Crystal & Symmetry & System & Theory & Remark & Result \\
\hline
Cs$_3$KAg$_2$SbBi & Pm & - & PET-MAD-S 1.6 (machine-learned potential) & - & Voigt–Reuss–Hill shear modulus 6.95 GPa; Hill Young's modulus E$_H$ 18.13 GPa; Γ-point frequency of the computational cell's topmost phonon branch 178.5 1/cm; energy of mixing ΔE$_{mix}$ (reference states: K$_4$Ag$_2$SbBi and Cs$_4$Ag$_2$SbBi, both in space group Amm2) 10.27 meV/atom \\
Cd$_4$SnSiO$_8$ & F$\bar{4}$3m & - & PBEsol & - & formation energy per atom -1.52 eV atom⁻¹ \\
monoclinic hafnium dioxide & P2$_1$/c & V$_{O}$ (q = 0) (4-fold site), 24-atom cell, O-rich & PBEsol & - & formation energy E$_f$ 6.57 eV \\
WP & - & (100) film, about 8 Å thick & rSCAN & - & work function 5.07 eV \\
Ti3AlC & R-3m & - & r2SCAN+D3(BJ)-ATM & - & DOS within ~0.4 eV of E$_F$ 0.624 states/eV per atom \\
Nb$_5$VN$_6$ & P$\bar{6}$ & - & PBEsol & - & formation energy per atom -1.31 eV atom⁻¹ \\
CsVBr3 & P63/mmc & neutral Br vacancy, 30-atom cell & PBEsol & not the ground state & net spin magnetic moment per cell 19 Bohr magnetons; highest spin moment of any atom 2.624 Bohr magnetons \\
delta-Al3Ni2 & P-3m1 & (0001) surface, 9.7 Å film & PBEsol & - & mean nearest-neighbour (NN) spacing 2.403 Å; vertical distance between the film's topmost and bottommost nuclei 8.131 Å; shortest interatomic distance 2.387 Å \\